Simulation summary

formula; method; remark; result
the gas-phase reaction Pt(EtCp)Me3 → PtMe3 + EtCp; CCSD(T)//PBE0-D3(BJ); not checked against measurements; bond-breaking enthalpy at 298 K 324.4 kJ/mol
gas-phase reaction SiH2F2 → SiF2 + H2; PBE0-D3(BJ); -; "imaginary frequency of the transition state (magnitude) 1530 cm⁻¹; shortest Si-H distance in the transition state (breaking bond) 1.483 Å; longest Si-H distance in the transition state (breaking bond) 1.759 Å; d(H–H) at the saddle point for the bond being formed 1.24 Å"